DFT results

Q: What does r2SCAN meta-GGA give for FeB-type zirconium monosilicide?
A: The cohesive energy per atom is 6.15 eV/atom.

Task: estimate the r2SCAN+rVV10 result for delafossite LaCuO2 (R-3m).
Answer: cohesive energy per atom 6.02 eV/atom

Q: What does RPA give for beta-sodium disulfide (on the r2SCAN structure)?
A: The cohesive energy per atom is 2.95 eV/atom.

Q: What does r2SCAN+rVV10 give for rhombohedral Lu-Co compound LuCo3 (R-3m)?
A: The cohesive energy per atom is 5.05 eV/atom.

Q: What does r2SCAN+rVV10 give for hexagonal tungsten carbide (P-6m2)?
A: The cohesive energy per atom is 8.26 eV/atom.
As measured, WC (P-6m2) has a cohesive energy of 8.31 eV per atom (hexagonal, atomization energy from thermochemical data at 298 K).

Q: What does r2SCAN+rVV10 give for Ti2Ga (P63/mmc)?
A: The cohesive energy per atom is 4.76 eV/atom.

Task: estimate the r2SCAN+rVV10 result for inverse Heusler Fe2CoSi.
Answer: cohesive energy per atom 5.25 eV/atom

Q: What does r2SCAN meta-GGA give for beta-K2SO4-type thallium selenate?
A: The cohesive energy per atom is 3.47 eV/atom.

Task: estimate the r2SCAN+rVV10 result for orthorhombic Cs2MgGe3Se8 (P212121).
Answer: cohesive energy per atom 3.50 eV/atom

Q: What does r2SCAN meta-GGA give for C15 GdFe2?
A: The cohesive energy per atom is 4.44 eV/atom.

Q: What does r2SCAN meta-GGA give for triclinic tungsten oxytetrafluoride (WOF4) (P-1)?
A: The cohesive energy per atom is 5.16 eV/atom.

Task: estimate the r2SCAN meta-GGA result for CsCl-type YAg.
Answer: cohesive energy per atom 3.82 eV/atom

Task: estimate the r2SCAN+rVV10 result for orthorhombic EuZnGeS4 (Fddd).
Answer: cohesive energy per atom 4.06 eV/atom

Task: estimate the r2SCAN meta-GGA result for orthorhombic tantalum nickel sulfide (Ta2NiS5) (Cmcm).
Answer: cohesive energy per atom 5.49 eV/atom

Task: estimate the r2SCAN meta-GGA result for triclinic tetratitanium heptoxide (Ti4O7) (P-1).
Answer: cohesive energy per atom 6.78 eV/atom
When it is measured, the cohesive energy is 6.5843 eV per atom (triclinic, 0 K).

Task: estimate the r2SCAN meta-GGA result for C14 TiCr2.
Answer: cohesive energy per atom 3.77 eV/atom

Q: What does r2SCAN meta-GGA give for PbAlO(BO3) (Pnma)?
A: The cohesive energy per atom is 5.93 eV/atom.

Q: What does r2SCAN meta-GGA give for monoclinic manganese phosphorus trisulfide (MnPS3) (C2/m)?
A: The cohesive energy per atom is 3.76 eV/atom.

Task: estimate the r2SCAN+rVV10 result for rhombohedral nickel subsulfide (Ni3S2) (R32).
Answer: cohesive energy per atom 4.62 eV/atom
In the lab, it shows a cohesive energy of 4.3 eV per atom.

Task: estimate the AFQMC result for rutile magnesium fluoride (on the r2SCAN structure).
Answer: cohesive energy per atom 4.99 eV/atom
Experimentally, it has a cohesive energy of 352 kcal/mol.

Q: What does r2SCAN meta-GGA give for Li2Pd3B (P4332)?
A: The cohesive energy per atom is 4.05 eV/atom.

Task: estimate the r2SCAN meta-GGA result for alpha-BaZn2As2 (Pnma).
Answer: cohesive energy per atom 2.98 eV/atom

Q: What does r2SCAN meta-GGA give for tetragonal Ti-Ag compound Ti2Ag (I4/mmm)?
A: The cohesive energy per atom is 4.12 eV/atom.

Q: What does r2SCAN meta-GGA give for L21 Ni2NbSn?
A: The cohesive energy per atom is 4.91 eV/atom.

Task: estimate the r2SCAN+rVV10 result for rock-salt RbF (Fm-3m).
Answer: cohesive energy per atom 3.78 eV/atom
In the lab, RbF (Fm-3m) shows a cohesive energy of 3.8 eV per atom (NaCl structure).

Task: estimate the r2SCAN+rVV10 result for cubic beryllium carbide (Be2C) (Fm-3m).
Answer: cohesive energy per atom 5.46 eV/atom
When Be2C (Fm-3m) is measured, the cohesive energy is 5.12 eV per atom (cubic, atomization energy from thermochemical data at 298 K).

Task: estimate the r2SCAN meta-GGA result for YLF (YLF).
Answer: cohesive energy per atom 5.58 eV/atom

Q: What does r2SCAN meta-GGA give for triclinic iron pyroborate (Fe2B2O5) (P-1)?
A: The cohesive energy per atom is 5.98 eV/atom.

Task: estimate the r2SCAN meta-GGA result for monoclinic Cs2ZnGe3S8 (P21/c) (remark: it relaxed far from the starting structure).
Answer: cohesive energy per atom 3.56 eV/atom